GaN, $\mathrm{Mo_{i}}$, charge +3, spin 3/2, about Cs symmetry, nucleus: Ga with 4 N at 1.82 to 2.21 Å, 1 Mo at 2.48 Å and 1 Ga at 2.62 Å, 2.48 Å from the atom with the most spin / r2SCAN on HSE06 geometries (remark: the isotropic part lacks core polarization; in a test radical the isotropic part was over 25% off the all-electron value) / isotropic hf interaction constant a of ⁶⁹Ga -18.1 MHz / Ga-69 dipolar hyperfine constant A$_{dip}$ (A∥ = A$_{iso}$ + 2A_dip) 4.83 MHz
monoclinic Ga$_2$O$_3$, ($\mathrm{Be_{Ga}}$–$\mathrm{Li_{Ga}}$) defect complex, charge -2, spin 1/2, on the Ga site with 4 O at a mean 1.84 Å and the Ga site with 6 O at a mean 2.00 Å, about C1 symmetry, nucleus: Ga with 4 O at 1.82 to 1.86 Å, 3.57 Å from the atom with the most spin / PBEsol on HSE06 geometries (remark: the isotropic part lacks core polarization) / isotropic hf interaction constant a of ⁶⁹Ga -13.1 MHz / Ga-69 dipolar hyperfine constant A$_{dip}$ (A∥ = A$_{iso}$ + 2A_dip) 0.52 MHz
GaP, ($\mathrm{N_{P}}$–$\mathrm{V_{P}}$) defect complex, charge 0, spin 1/2, about C1 symmetry, nucleus: Ga with 3 P at 2.38 to 2.48 Å, 3.94 Å from the atom with the most spin / DD-PBE0 on HSE06 geometries (remark: this charge is never the stable one; the isotropic part lacks core polarization) / isotropic hf interaction constant a of ⁶⁹Ga 479 MHz / Ga-69 dipolar hyperfine constant A$_{dip}$ (A∥ = A$_{iso}$ + 2A_dip) 13.0 MHz